Simulation summary

According to MS2, Ca₂Ge₄InLa₂Sn [P2/m] (remark: doubtful: it includes the strain energy of another functional's geometry) has a mixing enthalpy with respect to P4/m La₄InSnGe₄ and P4/m Ca₄InSnGe₄ of -16.47 meV/atom.